DFT results

| Compound | Space group | Functional | Theoretical largest energy gap near the Fermi level [eV] | Theoretical occupied-unoccupied gap [eV] |
|---|---|---|---|---|
| Sc2In3GaN6 | P4mm | mBJ | 1.325 | 1.325 |